Calculated properties

Sn2WS2 (P-6m2, hexagonal) by vdW-DF-cx → volume per atom 21.7 Å3/atom
ordered NiTa0.25Nb0.75SbO6 (P1, triclinic) by Meep, on r2SCAN+U with the gap of HSE06 → wire-grid ER (193 nm) 36.0 dB, WGP transmittance T at λ = 193 nm 27 %
MgAl2S4 (Cmcm) by a learned potential, quasi-harmonic to first order, on a structure that the potential relaxed and DFT didn't → MLIP-predicted CLTE at room temperature, averaged over the three axes 7.3 ×10⁻⁶ K⁻¹, mean α_L (ML potential, 300–1000 K) 8.2 ×10⁻⁶ K⁻¹, average Grüneisen parameter at room temperature from a machine-learning potential 0.44, constant-volume temperature derivative of pressure at room temperature from a machine-learned force field 0.68 MPa/K, a-axis CTE at room temperature (MLIP) 4.5 ×10⁻⁶ K⁻¹, coefficient of thermal expansion in the b direction at room temperature calculated with a machine learning interatomic potential 13.8 ×10⁻⁶ K⁻¹
ordered Ba0.5Sr0.5O (R-3m, rhombohedral) by HSE06 → volume per atom 19.1 Å3/atom